Task: estimate the r²SCAN result for the (10-18) surface of MgTi4GeN4 (P63/mmc).
Answer: work function 3.80 eV

Task: estimate the r²SCAN result for a monoclinic Pt6Si5(21-3) slab (P2_1/m).
Answer: work function 5.10 eV

Q: What does r2SCAN+U give for a tetragonal Ag2BiNi2As3O12(110) slab (I4_1/acd)?
A: The work function is 6.28 eV.

Task: estimate the r2SCAN+rVV10 result for a hexagonal barium zirconium selenide(11-20) slab (P6_3/mmc).
Answer: work function 5.14 eV

Task: estimate the r²SCAN result for the (0001) surface of NaNi6O12 (P-31m).
Answer: work function 7.10 eV

Q: What does r²SCAN give for a cubic AuLiSb(110) slab (F-43m)?
A: The work function is 4.47 eV.

Task: estimate the r²SCAN result for a rhombohedral MgSi10C10(11-20) slab (R3m).
Answer: work function 5.15 eV

Q: What does r²SCAN give for a tetragonal Cu2KTe2(001) slab (I4/mmm)?
A: The work function is 1.90 eV.